Calculated properties

Formula, Case, Functional, Remark, Result
amorphous indium gallium zinc oxide with an atomic ratio of In:Ga:Zn = 3:1:2, "O atom (neighbours Ga at 1.87 Å (which has 4 O), Ga at 1.97 Å (5 O), Zn at 2.00 Å (4 O), In at 2.63 Å (6 O)), defect-free, quenched sample 4, 1 eV broadening, energy scale calibrated to ZnO's measured peak", r²SCAN with half a core hole, such values missed their lab check; a learned potential made the glass, onset of the O K-edge absorption (where the cross-section reaches 0.25 Mb) 532.55 eV; centroid of the O K-edge absorption (over 528 to 548 eV) 539.16 eV; peak energy of the O K-edge absorption (1st of 2 peaks) 535.2 eV; peak energy of the O K-edge absorption (2nd of 2 peaks) 538.3 eV
amorphous indium gallium zinc oxide with an atomic ratio of In:Ga:Zn = 4:1:1, "mean spectrum of 32 random O atoms, defect-free, 1 eV broadening, energy scale calibrated to ZnO's measured peak", r²SCAN with half a core hole, such values missed their lab check; a learned potential made the glass, onset of the O K-edge absorption (where the cross-section reaches 0.25 Mb) 531.63 eV; centroid of the O K-edge absorption (over 528 to 548 eV) 538.57 eV; peak energy of the O K-edge absorption (1st of 2 peaks) 534.1 eV; peak energy of the O K-edge absorption (2nd of 2 peaks) 537.8 eV
InGaZnO4 in a low-density amorphous state at 5.53 g/cm³, "O atom (neighbours Ga at 1.83 Å (which has 4 O), In at 2.19 Å (6 O), In at 2.21 Å (6 O)), defect-free, quenched sample 3, rearranged to a lower form, 1 eV broadening, energy scale calibrated to ZnO's measured peak", LAK with a full core hole on r²SCAN geometries, such values missed their lab check; a learned potential made the glass, onset of the O K-edge absorption (where the cross-section reaches 0.25 Mb) 531.31 eV; centroid of the O K-edge absorption (over 528 to 548 eV) 538.14 eV; peak energy of the O K-edge absorption (1st of 2 peaks) 533.4 eV; peak energy of the O K-edge absorption (2nd of 2 peaks) 538.7 eV
amorphous indium gallium zinc oxide with an atomic ratio of In:Ga:Zn = 1:3:2, "O atom (of a hydroxyl; neighbours Ga at 1.86 Å (which has 4 O), In at 2.13 Å (5 O); H at 0.973 Å; 0.97 Å from the defect) at interstitial H (charge +1; as a hydroxyl; nearest metals Ga at 2.3 Å, Zn at 2.7 Å, In at 2.7 Å, Ga at 2.9 Å and In at 2.9 Å), 1 eV broadening, energy scale calibrated to ZnO's measured peak", r²SCAN with a full core hole, such values missed their lab check; a learned potential made the glass, onset of the O K-edge absorption (where the cross-section reaches 0.25 Mb) 534.23 eV; centroid of the O K-edge absorption (over 528 to 548 eV) 539.37 eV; peak energy of the O K-edge absorption (the only peak) 537.0 eV
amorphous Ga2O3, "O atom (neighbours Ga at 1.85 Å (which has 5 O), Ga at 1.85 Å (5 O), Ga at 1.96 Å (5 O)), defect-free, quenched sample 2, 1 eV broadening, energy scale calibrated to ZnO's measured peak", r²SCAN with half a core hole, such values missed their lab check; a learned potential made the glass, onset of the O K-edge absorption (where the cross-section reaches 0.25 Mb) 532.94 eV; centroid of the O K-edge absorption (over 528 to 548 eV) 539.69 eV; peak energy of the O K-edge absorption (1st of 3 peaks) 534.8 eV; peak energy of the O K-edge absorption (2nd of 3 peaks) 539.3 eV; peak energy of the O K-edge absorption (3rd of 3 peaks) 546.6 eV
a-In-Zn-O (cation ratio In:Zn = 1:1), "O atom (neighbours Zn at 2.04 Å (which has 5 O), In at 2.06 Å (5 O), In at 2.09 Å (5 O), Zn at 2.10 Å (5 O)), defect-free, quenched sample 4, 1 eV broadening, energy scale calibrated to ZnO's measured peak", r²SCAN with a full core hole, such values missed their lab check; a learned potential made the glass, onset of the O K-edge absorption (where the cross-section reaches 0.25 Mb) 531.75 eV; centroid of the O K-edge absorption (over 528 to 548 eV) 538.49 eV; peak energy of the O K-edge absorption (1st of 3 peaks) 535.4 eV; peak energy of the O K-edge absorption (2nd of 3 peaks) 538.8 eV; peak energy of the O K-edge absorption (3rd of 3 peaks) 541.8 eV
amorphous In-Ga-Zn oxide (In:Ga:Zn = 1:1:2), "O atom (neighbours Zn at 1.83 Å (which has 3 O), Ga at 1.85 Å (4 O), Zn at 1.95 Å (5 O); 3.48 Å from the defect) at an O vacancy (charge +2; the missing O was bonded to 1 Ga and 2 Zn; nearest metals Zn at 2.4 Å, Zn at 2.5 Å, Ga at 3.0 Å, Zn at 3.6 Å and Zn at 3.6 Å), 1 eV broadening, energy scale calibrated to ZnO's measured peak", r²SCAN with half a core hole, such values missed their lab check; a learned potential made the glass, onset of the O K-edge absorption (where the cross-section reaches 0.25 Mb) 531.86 eV; centroid of the O K-edge absorption (over 528 to 548 eV) 539.17 eV; peak energy of the O K-edge absorption (1st of 2 peaks) 537.8 eV; peak energy of the O K-edge absorption (2nd of 2 peaks) 544.9 eV
amorphous In-Ga-Zn oxide (In:Ga:Zn = 2:2:1), "O atom (neighbours Ga at 1.85 Å (which has 4 O), Ga at 1.85 Å (4 O), In at 2.15 Å (5 O)), defect-free, quenched sample 4, 1 eV broadening, energy scale calibrated to ZnO's measured peak", r²SCAN with half a core hole, such values missed their lab check; a learned potential made the glass, onset of the O K-edge absorption (where the cross-section reaches 0.25 Mb) 532.72 eV; centroid of the O K-edge absorption (over 528 to 548 eV) 539.20 eV; peak energy of the O K-edge absorption (1st of 4 peaks) 534.8 eV; peak energy of the O K-edge absorption (2nd of 4 peaks) 537.7 eV; peak energy of the O K-edge absorption (3rd of 4 peaks) 539.8 eV; peak energy of the O K-edge absorption (4th of 4 peaks) 546.4 eV
a-In-Ga-O (cation ratio In:Ga = 3:1), O atom (of those within 4 Å) whose 1s level changes most at an O vacancy (charge +2), r²SCAN with half a core hole, such values missed their lab check; a learned potential made the glass; some sites include a lasting rearrangement of the glass, "onset of the O K-edge absorption (where the cross-section reaches 0.25 Mb, with 1 eV broadening, calibrated to ZnO's measured peak, mean over the 4 sites where it's bonded to 4 In) 531.05 eV; centroid of the O K-edge absorption (over 528 to 548 eV, with 1 eV broadening, calibrated to ZnO's measured peak, mean over 16 sites) 538.53 eV; centroid of the O K-edge absorption (over 528 to 548 eV, with 1 eV broadening, calibrated to ZnO's measured peak, lowest of 16 sites) 537.73 eV; centroid of the O K-edge absorption (over 528 to 548 eV, with 1 eV broadening, calibrated to ZnO's measured peak, highest of 16 sites) 538.83 eV; scatter (1σ) of the centroid of the O K-edge absorption (over 16 sites) 0.29 eV; centroid of the O K-edge absorption (over 528 to 548 eV, with 1 eV broadening, calibrated to ZnO's measured peak, mean over the 5 sites where it's bonded to 2 In and 1 Ga) 538.58 eV"
amorphous In-Ga oxide (In:Ga = 1:1), "O atom (neighbours Ga at 1.88 Å (which has 4 O), Ga at 1.93 Å (5 O), Ga at 1.98 Å (5 O)), defect-free, quenched sample 2, 1 eV broadening, energy scale calibrated to ZnO's measured peak", r²SCAN with half a core hole, such values missed their lab check; a learned potential made the glass, onset of the O K-edge absorption (where the cross-section reaches 0.25 Mb) 532.76 eV; centroid of the O K-edge absorption (over 528 to 548 eV) 539.15 eV; peak energy of the O K-edge absorption (the only peak) 538.0 eV
amorphous indium gallium zinc oxide with an atomic ratio of In:Ga:Zn = 4:2:3, "O atom (neighbours Zn at 2.00 Å (which has 5 O), In at 2.10 Å (4 O), In at 2.30 Å (5 O), In at 2.31 Å (5 O); 2.6 Å from the defect) at an O vacancy (charge 0; the missing O was bonded to 1 In, 1 Ga and 1 Zn; nearest metals Ga at 1.6 Å, Zn at 1.7 Å, In at 2.3 Å, In at 3.0 Å and Zn at 3.1 Å), 1 eV broadening, energy scale calibrated to ZnO's measured peak", r²SCAN with a full core hole, such values missed their lab check; a learned potential made the glass, onset of the O K-edge absorption (where the cross-section reaches 0.25 Mb) 531.03 eV; centroid of the O K-edge absorption (over 528 to 548 eV) 538.19 eV; peak energy of the O K-edge absorption (1st of 3 peaks) 534.7 eV; peak energy of the O K-edge absorption (2nd of 3 peaks) 537.5 eV; peak energy of the O K-edge absorption (3rd of 3 peaks) 542.6 eV
amorphous indium gallium zinc oxide with an atomic ratio of In:Ga:Zn = 1:1:4, "O atom (of a hydroxyl; neighbours Zn at 1.99 Å (which has 4 O), Zn at 2.04 Å (5 O), Zn at 2.14 Å (5 O); H at 0.984 Å; 0.98 Å from the defect) at interstitial H (charge +1; as a hydroxyl; nearest metals Zn at 2.3 Å, Zn at 2.4 Å, Zn at 2.4 Å, Zn at 2.6 Å and Zn at 2.7 Å), 1 eV broadening, energy scale calibrated to ZnO's measured peak", LAK with a full core hole on r²SCAN geometries, such values missed their lab check; a learned potential made the glass; includes a lasting rearrangement of the glass, onset of the O K-edge absorption (where the cross-section reaches 0.25 Mb) 533.96 eV; centroid of the O K-edge absorption (over 528 to 548 eV) 539.40 eV; peak energy of the O K-edge absorption (the only peak) 537.2 eV